First-principles data

Q: What does HSE06 hybrid DFT give for FMnN [Pmn21, No. 31] (pressure: 2 GPa)?
A: The calculated band gap is 1.3 eV.

Q: What does TM give for CoNi2Se4 [C2/m, No. 12]?
A: The calculated band gap is 0.0 eV.

When NaBr (Fm-3m) at ambient pressure is measured, the band gap is 7.4 eV.
Task: estimate the AM05 result for NaBr (sodium bromide) [P63/mmc, No. 194] (pressure: 3 GPa).
Answer: calculated band gap 4.3 eV

Q: What does HSE06 hybrid DFT give for CdLa3O4 [R-3m, No. 166] (cell fixed to that of Cm3CdO4)?
A: The calculated band gap is 0.0 eV.

Q: What does DFT-LDA give for NNi8 [Fm-3m, No. 225] ([001] axis strained by +1.5%, remaining dimensions unchanged)?
A: The calculated band gap is 0.0 eV.

Q: What does HSE03 give for CdSnBr6 [P3]?
A: The calculated band gap is 1.3 eV.

Task: estimate the GFN1-xTB (tight binding) result for B4InN5 [I-4, No. 82].
Answer: calculated band gap 3.6 eV

When YVO4 (I41/amd) is measured, the band gap is 3.5 eV (host of activated phosphor).
Task: estimate the DFT (PBEsol) result for zircon-type yttrium orthovanadate.
Answer: calculated band gap 2.9 eV

Task: estimate the r2SCAN meta-GGA result for HfGa2-type Al2Ti (pressure: 10 GPa).
Answer: calculated band gap 0.0 eV

Task: estimate the optB88-vdW result for Pt5Cu7 [Cmmm].
Answer: calculated band gap 0.0 eV

Task: estimate the DFT-LDA result for I2O2Sr2Zn [C2/m, No. 12].
Answer: calculated band gap 3.1 eV

Task: estimate the HSE06 hybrid DFT result for Y2RuZnC [P4/mmm] (+1% biaxial strain in the (100) plane).
Answer: calculated band gap 0.0 eV